Computed values

- (112)-oriented Ga4Co2Mn surface (P4/mmm): r²SCAN surface energy σ 1.4 J m-2
- Y6GaSe4S (C2/m), (10-1) surface: r2SCAN+rVV10 surface energy σ 0.8 J m-2
- (010)-oriented Ga6Fe6Sm surface (Immm): r²SCAN surface energy σ 1.6 J m-2
- Y2AgZn16 (R3m), (11-20) surface: r²SCAN surface energy σ 1.2 J m-2
- (110)-oriented Cr12HgBa17S36 surface (P1): r²SCAN surface energy σ 0.6 J m-2
- (102)-oriented Cd2SiTe4 surface (I-4): r²SCAN surface energy σ 0.4 J m-2
- (11-1)-oriented RuYCaSrO6 surface (Pc): r²SCAN surface energy σ 1.2 J m-2
- (0001)-oriented AlLu4N3 surface (P63/mmc): r²SCAN surface energy σ 1.7 J m-2
- Sr2FeIrO6 (P-1), (110) surface: r²SCAN surface energy σ 1.3 J m-2
- (001)-oriented RbP3O8 surface (Pc): r²SCAN (remark: may be polar) surface energy σ 0.6 J m-2
- (10-12)-oriented AlPdMg surface (P63/mmc): r²SCAN surface energy σ 1.0 J m-2
- ZrOS (P213), (110) surface: r2SCAN+rVV10 surface energy σ 1.2 J m-2